According to PET-OMat-S (machine-learned potential), orthorhombic FeMnB2 (Pmn2_1, No. 31) has an elastic Debye temperature of 784.9 K.
At the PET-OMat-S (machine-learned potential) level, CuAu-ordered InGaSb2 (1 + 1 superlattice) shows an elastic Debye temperature of 204.4 K.
At the PET-OMAD-S (machine-learned potential) level, orthorhombic K4Ag2AsP (Amm2, No. 38) (1 + 1 superlattice) shows an elastic Debye temperature of 206.4 K.
At the GFN1-xTB (tight binding) level, monoclinic Pb3CdSe4 (C2/m, No. 12) shows an elastic Debye temperature of 202.8 K.
According to MACE-MPA-0 (machine-learned potential), HfVSiGe (Pmm2) (remark: doubtful: it relaxed to a cell whose proportions differ from the given one's by over 8%) has an elastic Debye temperature of 301.1 K.
According to PET-OMAD-S (machine-learned potential), trigonal HfMoCN (P3m1, No. 156) (1 + 1 superlattice) has an elastic Debye temperature of 544.3 K.
At the GGA-PBEsol level, MnFeC2O6 (R32) (2 + 2 superlattice) (remark: not the ground state) shows an elastic Debye temperature of 503.8 K.
At the PET-OMat-S (machine-learned potential) level, monoclinic HfZrNbNiSi4 (Pm, No. 6) (1 + 1 superlattice) shows an elastic Debye temperature of 397.4 K.
According to PET-OMat-S (machine-learned potential), YNiIr (Imma) (1 + 1 superlattice) has an elastic Debye temperature of 304.9 K.
At the SevenNet-0 (machine-learned potential) level, rhombohedral Zr3Nb3Hg2 (R32, No. 155) (1 + 1 superlattice) shows an elastic Debye temperature of 206.1 K.
According to MACE-MPA-0 (machine-learned potential), monoclinic CdHg2Zn3S6 (Cm, No. 8) has an elastic Debye temperature of 234.9 K.
At the PET-OMAD-S (machine-learned potential) level, monoclinic Hf2Zr2CN3 (C2/m, No. 12) (2 + 2 superlattice) shows an elastic Debye temperature of 549.6 K.
At the EAM (force field) level, tetragonal Ti4CoNiCu2 (P4mm, No. 99) (1 + 1 superlattice) shows an elastic Debye temperature of 329.0 K.
According to PET-MAD-S 1.6 (machine-learned potential), Li2NaSi (I4/mmm) has an elastic Debye temperature of 482.9 K.
According to PET-OMat-S (machine-learned potential), Hf4CN3 (C2/m) has an elastic Debye temperature of 486.0 K.
At the PET-OMat-S (machine-learned potential) level, monoclinic SnGe3Se4 (Cm, No. 8) shows an elastic Debye temperature of 208.4 K.